DFT results

At the r2SCAN level, MAX-phase Hf2GeC shows a volume per atom of 16 Å³ per atom.
At the r2SCAN level, intermetallic V4WRu5 (P4/mmm, #123) shows a V-3d N(EF) per eV per V atom of 1.43, a W-5d N(EF) per eV per W atom of 0.58 and a Ru-4d N(EF) per eV per Ru atom of 0.62.
According to r2SCAN shifted to the HSE06 gap, the rubidium silver platinum fluoride RbAgPtF6 (P312, #149) has an ordinary refractive index at 589 nm of 1.58 and an index of refraction along c at a wavelength of 589 nm of 1.52.
At the r2SCAN+rVV10 level, Sr3GeAs4 (Pnma, #62) shows a mean Bader basin volume V_Bader of Sr of 20.5 Å^3, a mean Bader basin volume V_Bader of Ge of 18.5 Å^3 and a mean Bader basin volume V_Bader of As of 34.4 Å^3.